DFT results

orthorhombic Ag3Sn(001) on a cubic VN(100) substrate / r2SCAN+rVV10 / work per unit area to separate the interface into two free surfaces 1.06 J m-2 / minimum atom–atom distance between film and substrate 2.39 Å / ΔΦ (Ag3Sn relative to VN) 0.71 eV
AlAs1−xSbx (x = 0.0625)/GaAs1−xSbx (x = 0.1875) heterojunction (substrate: GaAs(001)) / HSE06+SOC / CBM of GaAs0.8125Sb0.1875 relative to AlAs0.9375Sb0.0625 -0.055 eV / VBM of AlAs0.9375Sb0.0625 relative to GaAs0.8125Sb0.1875 -0.734 eV / calculated E_g(AlAs0.9375Sb0.0625) 1.778 eV / calculated E_g(GaAs0.8125Sb0.1875) 0.989 eV
amorphous Zn0.8La0.2O1.1 on GaN / DFT-r2SCAN (remark: a learned potential made the glass) / mass density of the insulator 5.590 g/cm³ / ε_inf (insulator) 4.070
cubic LaSn3(100) on a corundum-type Cr2O3(10-11) substrate / r2SCAN+rVV10 (remark: this method failed a lab check: work of separation) / work per unit area to separate the interface into two free surfaces 2.26 J m-2